Task: estimate the r²SCAN result for Ca₁₀O₂₆P₆ (P3̄).
Answer: F_vib(50 K) 82 meV per atom, F_vib(100 K) 81 meV per atom, F_vib(200 K) 73 meV per atom, F_vib(298 K) 57 meV per atom, F_vib(600 K) -22 meV per atom and F_vib(1000 K) -181 meV per atom